Q: What does r²SCAN give for Cs2CeBr6 in P-3m1 (remark: doubtful)?
A: The hole mass (harmonic mean over directions) is 1.528 m_e.

Q: What does PBEsol give for BaMg5Ni2 in Immm?
A: The density of states within about 0.2 eV of the Fermi level is 0.605 states/eV per atom.

Q: What does PBEsol give for cubic Ag4InBi in F-43m (remark: doubtful)?
A: The transverse speed of sound in a polycrystal is 1.346 km/s and the elastic Debye temperature is 166.7 K.

Q: What does PBEsol give for monoclinic ordered Mn8Si0.5Ge0.5 in C2/m?
A: The volume is 10.6 Å³ per atom.

Q: What does MACE-MPA-0 (machine-learned potential) give for tetragonal Ti7Sn in I4/mmm?
A: The elastic constant C44 is 58.93 GPa, the Poisson's ratio (Hill average) is 0.361, the longitudinal speed of sound in a polycrystal is 5.193 km/s, the transverse speed of sound in a polycrystal is 2.421 km/s and the elastic Debye temperature is 311.8 K.

Task: estimate the PBEsol result for monoclinic Cd3Mg3S4Se2 in C2/m (remark: doubtful).
Answer: hole mass (harmonic mean over directions) 0.611 m_e

Task: estimate the HSE06 result for LiSiNO in Pmmn.
Answer: calculated smallest direct gap 5.574 eV

Task: estimate the r2SCAN+D3(BJ) result for In3GaS4 in P3m1.
Answer: calculated band gap 1.28 eV